{"formula": "Ni₂Zn₁₃", "sg": "P-1", "xc": "r2SCAN", "shortest Zn–Zn distance [Å]": 2.48, "Ni–Zn nearest-neighbor distance [Å]": 2.52}
{"formula": "CrIr₃", "sg": "Pmmn", "xc": "r2SCAN", "DOS at the Fermi level (SOC included) [per eV per atom]": 0.88, "cohesive energy including spin-orbit coupling [eV atom⁻¹]": 5.85}